{"formula": "face-centered cubic Hf", "xc": "r2SCAN meta-GGA", "interband ε2 (0.5 eV)": 8.8, "interband ε2 (0.75 eV)": 17, "interband ε2 (1 eV)": 25, "interband ε2 (1.25 eV)": 33, "interband ε2 (1.5 eV)": 23, "interband ε2 (2 eV)": 13}
{"formula": "Bi6Ti3TeO18", "sg": "P1", "xc": "r2SCAN meta-GGA", "mean Bader basin volume (Bi) [Å³]": 17.8, "mean Bader basin volume (Ti) [Å³]": 7.2, "mean Bader basin volume (Te) [Å³]": 8.4, "mean Bader basin volume (O) [Å³]": 12.8}